Calculated properties

At the DFT (r2SCAN) level, cubic K2PbUO6 in Fm-3m, no. 225 shows an electron density-of-states effective mass of 41 m0, a 300 K effective density of conduction-band states NC of 6.6e+21 per cm³, a gap to the next-higher conduction band of 0.01 eV, a hole effective mass of 1.6 m0, a hole DOS effective mass of 11 m0 and an effective density of states in the valence band at 300 K of 9.6e+20 per cm³.

According to DFT (r2SCAN), cubic Fr2DyAgF6 in Fm-3m, no. 225 has an electron density-of-states effective mass of 0.45 m0, a 300 K effective density of conduction-band states NC of 7.7e+18 per cm³, a gap to the next-higher conduction band of 2.76 eV, a hole effective mass of 3.9 m0, a hole DOS effective mass of 20 m0 and an effective density of states in the valence band at 300 K of 2.3e+21 per cm³.

At the r2SCAN+rVV10 level, C16H11ClO2 in P-1 shows an electron density-of-states effective mass of 4.4 m0, a 300 K effective density of conduction-band states NC of 2.3e+20 per cm³, a gap to the next-higher conduction band of 0.27 eV, a hole effective mass of 4.5 m0, a hole DOS effective mass of 7.3 m0 and an effective density of states in the valence band at 300 K of 4.9e+20 per cm³.

At the r2SCAN+rVV10 level, monoclinic Rb2Pb2USe6 in C2/m, no. 12 shows an electron density-of-states effective mass of 30 m0, a 300 K effective density of conduction-band states NC of 4.2e+21 per cm³, a gap to the next-higher conduction band of 0.22 eV, a hole effective mass of 1.1 m0, a hole DOS effective mass of 2.3 m0 and an effective density of states in the valence band at 300 K of 8.5e+19 per cm³.

At the r2SCAN+rVV10 level, monoclinic C18H10S2 in P21/c, no. 14 shows an electron density-of-states effective mass of 6.6 m0, a 300 K effective density of conduction-band states NC of 4.2e+20 per cm³, a gap to the next-higher conduction band of 0.00 eV, a hole effective mass of 1.2 m0, a hole DOS effective mass of 1.3 m0 and an effective density of states in the valence band at 300 K of 3.8e+19 per cm³.

According to r2SCAN+U, tetragonal La2MoO5 in I4/m, no. 87 has an electron density-of-states effective mass of 12 m0, a 300 K effective density of conduction-band states NC of 1.1e+21 per cm³, a CB1–CB2 separation within the CBM spin channel of 0.00 eV, a hole effective mass of 6.7 m0, a hole DOS effective mass of 11 m0 and an effective density of states in the valence band at 300 K of 8.8e+20 per cm³.

According to r2SCAN+U, MnPO4 in C2/c has an electron density-of-states effective mass of 3.0 m0, a 300 K effective density of conduction-band states NC of 1.3e+20 per cm³, a CB1–CB2 separation within the CBM spin channel of 0.00 eV, a hole effective mass of 15 m0, a hole DOS effective mass of 17 m0 and an effective density of states in the valence band at 300 K of 1.8e+21 per cm³.

According to DFT (r2SCAN), monoclinic K2Ba2NpO6 in C2/m, no. 12 has an electron density-of-states effective mass of 4.1 m0, a 300 K effective density of conduction-band states NC of 2.1e+20 per cm³, a CB1–CB2 separation within the CBM spin channel of 0.00 eV, a ΔE from CBM to opposite-spin CBM of 0.10 eV, a hole DOS effective mass of 25 m0 and an effective density of states in the valence band at 300 K of 3.2e+21 per cm³.